DFT results

compound  case  method  remark  result
dissociation of adsorbed CH₃C(O)₂CHC(CH₃)O into adsorbed CH₃C(O)₂CHC(CH₂)O and H on Ir(100)  -  rev-vdW-DF2  this method missed its lab check  reaction barrier measured from the adsorbed reactant 0.39 eV
reaction Rh(EtCp)(CO)2* → Rh(CO)2* + (EtCp)* on Rh(111) precovered with 5.7 NH per nm²  in-plane cell area 1.57 nm²  optB88-vdW//rev-vdW-DF2  the same calculation in rev-vdW-DF2 missed its lab check on clean surfaces' barriers; DFT didn't follow the whole path  reaction barrier measured from the adsorbed reactant 1.51 eV; apparent activation barrier, referenced to the gas-phase reactant -1.02 eV; ETS(covered) − ETS(clean), both relative to the gas phase 2.02 eV
cleavage of hydrogen from surface-bound CH₃C(CH₃)NCHCHN, with CH₃C(CH₂)NCHCHN and H both staying adsorbed, on NiAl(100) terminated by aluminum  -  rev-vdW-DF2  this method missed its lab check  reaction barrier measured from the adsorbed reactant 1.15 eV
the reaction HI* → H* + I* on Mo(110) precovered with 8.9 Cl per nm²  1.12 nm² cell  r2SCAN+rVV10//rev-vdW-DF2  the same calculation in rev-vdW-DF2 missed its lab check on clean surfaces' barriers; the layer rearranges into a higher form than its reference, and a lower one may exist; the barrier may be too low, as DFT didn't follow the whole path  reaction barrier measured from the adsorbed reactant 0.51 eV; reverse activation energy relative to the separately adsorbed products 1.52 eV; apparent activation barrier, referenced to the gas-phase reactant 0.27 eV